Computed values

| Compound | Symmetry | Theory | Result |
|---|---|---|---|
| Ru2Sr2As2N | #12 | r²SCAN | absorption of a small sphere in water (400 to 700 nm) 17 μm²/μm³; absorption of a small sphere in water (700 to 1350 nm) 6.3 μm²/μm³ |
| BiTb2Na3S6 | #12 | r²SCAN | mean Bader basin volume (Na) 9.4 Å³; mean Bader basin volume (Tb) 16.1 Å³; mean Bader basin volume (Bi) 21.4 Å³; mean Bader basin volume (S) 32.7 Å³ |